Within HSE06-D3(BJ) on r²SCAN+rVV10 geometries, a bilayer of α-In2Se3 (fourfold side down) on α-In2Se3 (fourfold side up) in AcBbA AbBcA stacking (-4% equibiaxial strain, bottom-up stacking notation, uppercase anions) (remark: not checked against measurements; a layer's own planes slip at some shifts, so it may keep its form only by symmetry; sensitive to the layer spacing, which this method didn't relax) is found to have an interlayer sliding energy measured from the AcBbA BcCaB registry of 123.77 meV per unit cell.
SiHI₂ on the Si-terminated PtSi(011) surface (axes b < a < c) was studied in r²SCAN+rVV10//rev-vdW-DF2 (remark: the same calculation in rev-vdW-DF2 missed its lab check), where its formation energy taking HI(g), SiH₄(g) and H₂(g) as reference states equals -2.86 eV.